DFT results

compound, space group, method, volume [Å³ per atom]
Mn3NbTi3, "P-6m2, hexagonal", DFT-r2SCAN, 15.2